{"compound": "hydrogen-passivated Si(100)-2×1 surface with a single H on every dimer atom", "system": "Cl atom (bonded to Ta; Cl-Ta 2.32 Å; one of 4 alike) of intact adsorbed TaCl5, at a coverage of 0.85/nm²", "method": "r²SCAN ΔSCF on r²SCAN+rVV10 geometries", "remark": "its lab check passed, but had no case like this", "core-level Cl 2p3/2 binding energy (from the vacuum level of the adsorbate-free surface, calibrated to one measured line) [eV]": 203.84}